{"formula": "FeNiSb4", "sg": "P21/c", "case": "(001) surface", "xc": "r2SCAN meta-GGA", "surface energy [J/m2]": 0.6}
{"formula": "Zn2CuBa", "sg": "Cmcm", "xc": "r2SCAN meta-GGA", "shear modulus [GPa]": 19, "Young's modulus [GPa]": 49}
{"formula": "HgAu2Eu", "sg": "Cmcm", "case": "(110) face", "xc": "r2SCAN meta-GGA", "adsorption energy of whole H2 in r2SCAN [eV]": -0.09}
{"formula": "WSc23Se24S24", "sg": "P1", "xc": "r2SCAN meta-GGA", "energy of formation [eV/atom]": -1.6}